DFT results

Within ωB97X-D3(BJ), gaseous Mo(vtms)(CO)4⁺ (doublet, cation of: tetracarbonyl(vinyltrimethylsilane)molybdenum) (remark: a structure keeps a stray imaginary mode) is found to have a minimum Mo–C distance between central atom and ligand of 2.021 Å, a maximum centre-to-ligand Mo–C distance of 2.544 Å, a smallest ∠(C–Mo–C) of 86 degrees, a maximum C–Mo–C valence angle of 177 degrees, a smallest C-Mo-vtms angle of 90 degrees and a largest C-Mo-vtms angle of 179 degrees.